Computed values

With HSE06 hybrid DFT, we obtain for a defect pair of tin at the hafnium position and a nitrogen interstitial defect (Sn_Hf–N_i) in monoclinic HfO2 (charge 0, spin 1/2, about C1 symmetry, nucleus: Hf with 7 O at 2.10 to 2.26 Å and 1 N at 2.25 Å, 2.25 Å from the atom with the most spin) (remark: the isotropic part lacks core polarization) an isotropic ¹⁷⁷Hf hyperfine coupling a of -11.8 MHz and an axial ¹⁷⁷Hf hyperfine coupling b (A∥ = a + 2b) of 1.82 MHz.